{"compound": "Cu16Fe8SbSi7Se32", "space_group": "C2", "method": "r²SCAN", "shear modulus [GPa]": 24, "modulus of elasticity [GPa]": 65}
{"compound": "Hf2NiAl3", "space_group": "R-3m", "method": "r²SCAN", "shear modulus [GPa]": 104, "modulus of elasticity [GPa]": 251}
{"compound": "CaSnSe2", "space_group": "R-3m", "method": "r2SCAN+rVV10", "shear modulus [GPa]": 32, "modulus of elasticity [GPa]": 79}
{"compound": "NaSmCoWO6", "space_group": "P2_1", "method": "r2SCAN+U", "shear modulus [GPa]": 64, "modulus of elasticity [GPa]": 167}
{"compound": "Ge2As2Te5", "space_group": "P-3m1", "method": "r2SCAN+D4", "shear modulus [GPa]": 27, "modulus of elasticity [GPa]": 66}
{"compound": "MgSn(AsO4)2", "space_group": "C2/m", "method": "r²SCAN", "shear modulus [GPa]": 53, "modulus of elasticity [GPa]": 130}
{"compound": "SbS", "space_group": "P-3m1", "method": "r2SCAN+D4", "shear modulus [GPa]": 17, "modulus of elasticity [GPa]": 44}
{"compound": "Sc3Co2In4", "space_group": "P-6", "method": "r²SCAN", "shear modulus [GPa]": 51, "modulus of elasticity [GPa]": 128}
{"compound": "MgIr3", "space_group": "Imm2", "method": "r²SCAN", "shear modulus [GPa]": 137, "modulus of elasticity [GPa]": 351}
{"compound": "Ta2Pd3S8", "space_group": "Pbam", "method": "r2SCAN+rVV10", "shear modulus [GPa]": 24, "modulus of elasticity [GPa]": 59}
{"compound": "hexagonal Bi2Ge2Te5", "space_group": "P-3m1", "method": "r2SCAN+D4", "shear modulus [GPa]": 23, "modulus of elasticity [GPa]": 55}
{"compound": "BaCo3(P2O7)2", "space_group": "P2_1/c", "method": "r2SCAN+U", "shear modulus [GPa]": 46, "modulus of elasticity [GPa]": 119}
{"compound": "PbLaCuS3", "space_group": "Pnma", "method": "r2SCAN+rVV10", "shear modulus [GPa]": 35, "modulus of elasticity [GPa]": 89}
{"compound": "ZnSnBiAs", "space_group": "R3m", "method": "r2SCAN+rVV10", "shear modulus [GPa]": 14, "modulus of elasticity [GPa]": 39}
{"compound": "InAlGeS", "space_group": "I212121", "method": "r²SCAN", "shear modulus [GPa]": 28, "modulus of elasticity [GPa]": 71}
{"compound": "CaRh3Ge2", "space_group": "P6/mmm", "method": "r²SCAN", "shear modulus [GPa]": 81, "modulus of elasticity [GPa]": 206}